Computed values

double perovskite MoMnBa2O6; r2SCAN+U; lead of the lowest order, collinear or not, over parallel spins: 12 meV per magnetic atom
paramelaconite (Cu4O3); r²SCAN; lead of the lowest order, collinear or not, over parallel spins: 30 meV per magnetic atom